DFT results

| crystal | space group | system | experimental value | theory | remark | result |
|---|---|---|---|---|---|---|
| chalcopyrite AgGaS₂ | I-42d, #122 | initial space group Cc | band gap 2.7 eV (chalcopyrite, 298 K) | HSE06@PBE | - | calculated direct band gap 2.027 eV |
| WSnS₄ | P-6m2, #187 | - | - | SevenNet-l3i5+D3(BJ) (machine-learned potential) | - | atomic volume 19.4 Å³ per atom |
| PtIrSi | F-43m, #216 | in the PtNiSi lattice | - | PBEsol | - | average nearest-neighbor distance 2.405 angstrom; avg. NN distance at the Ir site (8 neighbors) 2.405 angstrom |
| Cr₂OSe | P-4m2, #115 | - | - | LDA | not the ground state | net magnetization 1.41 μB/atom |